DFT results

With DFT (PBEsol), we obtain for SnNaH in P2_1/m, no. 11 a ⟨d⟩ from the Na site to its 3 NNs of 2.461 angstrom.